{"formula": "delafossite AgInO₂", "sg": "R-3m, No. 166", "case": "-1% biaxial strain parallel to (11-20)", "xc": "DFT-HSE06", "effective mass of electrons [m0]": 0.33}
{"formula": "Ge₃H₁₀Cl₂N₂O₄", "sg": "P-1, No. 2", "xc": "TASK", "effective mass of electrons [m0]": 1.31}
{"formula": "Ti₂SnPtS₈", "sg": "P3m1, No. 156", "xc": "HLE16", "effective mass of electrons [m0]": 1.31}
{"formula": "BiTlF₆", "sg": "Fm-3m, No. 225", "case": "+2.4% uniaxial deformation along [001]", "xc": "DFT-HSE06", "effective mass of electrons [m0]": 0.42}
{"formula": "AlB₂N₃", "sg": "Cm, No. 8", "case": "at 3 GPa", "xc": "r2SCAN+rVV10", "effective mass of electrons [m0]": 0.87}
{"formula": "K2FeO4", "sg": "Cmcm", "xc": "DFT-PBEsol", "remark": "doubtful", "effective mass of electrons [m0]": 5.14}
{"formula": "ScOI", "sg": "C2/m", "case": "-2% biaxial strain in the (100) plane", "xc": "rVV10", "effective mass of electrons [m0]": 1.59}
{"formula": "MgHgZnS₃", "sg": "P3m1, No. 156", "xc": "DFT-r2SCAN", "effective mass of electrons [m0]": 0.15}
{"formula": "KTaO3", "sg": "Pm-3m", "case": "-0.5% biaxial strain in the (110) plane", "observed": "unstrained KTaO3 (perovskite, Pm-3m): electron mass = 0.8 m_e (density-of-states, Seebeck coefficient)", "xc": "DFT-PBEsol", "effective mass of electrons [m0]": 0.38}
{"formula": "CsSrCaO₆Br", "sg": "R3, No. 146", "case": "using the CsSrCaO₆I cell parameters", "xc": "DFT-HSE06", "effective mass of electrons [m0]": 0.74}
{"formula": "Cd₂Mg₈Se₃STe₆", "sg": "Pm, No. 6", "xc": "DFT-r2SCAN", "effective mass of electrons [m0]": 0.20}
{"formula": "ilmenite-type ZnGeO3", "sg": "R-3", "case": "+3% shear strain between [1-100] and [0001]", "xc": "DFT-HSE06", "effective mass of electrons [m0]": 0.27}
{"formula": "Ca2MnSbO6", "sg": "C2/m", "case": "+1.2% shear strain between [001] and [010]", "xc": "r2SCAN+rVV10", "remark": "not the ground state", "effective mass of electrons [m0]": 1.12}
{"formula": "Ru₄Si₃Ge", "sg": "R3, No. 146", "xc": "TASK", "remark": "doubtful: the gap is so narrow that the bands may be inverted", "effective mass of electrons [m0]": 1.02}
{"formula": "corundum-type In₂O₃", "sg": "R-3c, No. 167", "case": "+0.75% [0001]/[1-100] shear strain", "observed": "unstrained In2O3 (cubic, Ia-3): electron mass = 0.3 m_e", "xc": "DFT-HSE06", "remark": "doubtful: the differences between the cells may be largely numerical noise or rounding", "effective mass of electrons [m0]": 0.21}
{"formula": "GaAl₇Sb₂As₆", "sg": "Pm, No. 6", "xc": "DFT-r2SCAN", "effective mass of electrons [m0]": 0.32}
{"formula": "Al₅PAs₃Sb", "sg": "Imm2, No. 44", "case": "using the Ga₅PAs₃Sb cell parameters", "xc": "optB86b-vdW", "remark": "doubtful", "effective mass of electrons [m0]": 0.36}
{"formula": "SbAlO3", "sg": "Cm", "case": "on the lattice of SbGaO3", "xc": "DFT-PBEsol", "effective mass of electrons [m0]": 0.43}
{"formula": "Mg₄ZnSSe₄", "sg": "P1, No. 1", "case": "uniaxially strained by -3% along [001], zero transverse strain", "xc": "DFT-HSE06", "effective mass of electrons [m0]": 0.21}
{"formula": "YGaN₂", "sg": "P-3m1, No. 164", "xc": "TASK", "effective mass of electrons [m0]": 0.32}
{"formula": "C₂P₂O₆Te₂", "sg": "C2/c, No. 15", "case": "at 6 GPa", "xc": "HISS+SOC", "effective mass of electrons [m0]": 1.35}
{"formula": "Al4As3Sb", "sg": "R3m", "case": "+2% uniaxial strain along [0001], other dimensions held", "xc": "N12", "remark": "doubtful", "effective mass of electrons [m0]": 0.33}
{"formula": "Ag₂CdSiS₂Se₂", "sg": "C2, No. 5", "case": "-0.8% uniaxial deformation along [010]", "xc": "DFT-r2SCAN", "effective mass of electrons [m0]": 0.17}
{"formula": "Mg₂GeO₄", "sg": "I4/mmm, No. 139", "xc": "DFT-r2SCAN", "effective mass of electrons [m0]": 0.31}
{"formula": "C7H3F2N", "sg": "P21/m", "case": "at 1.5 GPa", "xc": "rVV10", "effective mass of electrons [m0]": 2.02}
{"formula": "Al₆Se₅S", "sg": "P3m1, No. 156", "case": "under biaxial strain of +3% in the (0001) plane, other dimensions fixed", "xc": "DFT (LDA)", "effective mass of electrons [m0]": 0.50}
{"formula": "MgHgZn₂Te₄", "sg": "R3m, No. 160", "xc": "DFT-r2SCAN", "effective mass of electrons [m0]": 0.09}
{"formula": "K₃AsP₂", "sg": "C2/c, No. 15", "case": "+0.8% uniaxial deformation along [100]", "xc": "DFT-r2SCAN", "effective mass of electrons [m0]": 1.98}
{"formula": "Föppl-structure LiO", "xc": "DFT-HSE06", "effective mass of electrons [m0]": 0.83}
{"formula": "NaLiGeTeO₆", "sg": "R3, No. 146", "case": "-1% biaxial strain parallel to (0001)", "xc": "DFT-r2SCAN", "effective mass of electrons [m0]": 0.51}
{"formula": "Mg₆S₂SeTe₃", "sg": "P3m1, No. 156", "xc": "mTASK", "effective mass of electrons [m0]": 0.32}
{"formula": "CdHgS₂", "sg": "Pna2₁, No. 33", "xc": "DFT-r2SCAN", "effective mass of electrons [m0]": 0.09}